First-principles data

PBEsol gives Sc3Al2N5 (R-3m) (-1.5% uniaxial strain along [0001], other dimensions held) an E_strain of 3.755 meV atom⁻¹ and an axial stress under uniaxial loading (tensile positive) of -7.722 GPa.